formula  system  functional  remark  result
bare Cu(111) surface  ordered monolayer of the sulfonic acid C10H5F17O3S (R-SO3H → RSO3* + ½ H2, R = 1H,1H,2H,2H-perfluorodecyl), molecules packed at 2.6 per nm², 1 to a cell  rev-vdW-DF2  -  number of gauche defects in the tails 0 per cell; avg. no. of bonds to substrate 3 per molecule; mean O_ads–Cu_surf bond length 2.17 angstrom
bare monoclinic HfO2(001)  ordered monolayer of the phosphonic acid C4H11O3P (R-PO(OH)2 → RPO3H* + H*, R = butyl, H* on a surface anion), 3.79 molecules per nm², 1 per cell  rev-vdW-DF2  includes a rearrangement of the surface  number of gauche defects in the tails 0 per cell; avg. no. of bonds to substrate 3 per molecule; mean O_ads–Hf_surf bond length 2.29 angstrom